Calculated properties

formula  symmetry  case  theory  remark  substitution energy [eV]
MgHf2In3  Cmmm, #65  substitutional lithium impurity at the magnesium site, 1 in 6  r2SCAN+SOC  doubtful: it includes the strain energy of another functional's geometry  -0.19
hexagonal GaTe  -  substitutional bismuth impurity at the gallium site, 1 in 16  rVV10  -  1.45
ZrTaV2Ge2  P4mm, #99  substitutional titanium impurity at the zirconium site, 1 in 4  MACE-MPA-0 (machine-learned potential)  -  0.24
Sc4PdGa3  Pmm2  Ta substituting for Sc (next to 7 Ga), 1 in 16  DFT (r2SCAN)  -  1.41
TaAt4  C2/m, #12  substitutional tellurium impurity at the astatine site (site 3 of 3), 1 in 24  r2SCAN+D3(BJ)-ATM  -  1.14
Y4Bi3  I-43d, #220  substitutional antimony impurity at the bismuth site, 1 in 12  hybrid DFT (HSE06)  -  -0.61
Heusler TaCo2Al  -  substitutional antimony impurity at the tantalum site, 1 in 8  PET-OMat-S (machine-learned potential)  -  1.48
Cd4Zn3SeTe6  R3m  Sb substituting for Te (site 3 of 6), 1 in 18  DFT (r2SCAN)  -  1.68
YTiNO2  I212121  S substituting for N, 1 in 8  DFT (r2SCAN)  -  1.80
Ag2CuPTe4  I-4  Cd substituting for Ag (site 2 of 2), 1 in 8  MS0  doubtful: it includes the strain energy of another functional's geometry  -0.18
Mg2ZrO4  I41/amd  Au substituting for Mg, 1 in 8  DFT (r2SCAN)  -  7.77
La2ScPt2  P4/mbm  Zn substituting for Pt, 1 in 12  DFT (LDA)  doubtful: it includes the strain energy of another functional's geometry  1.97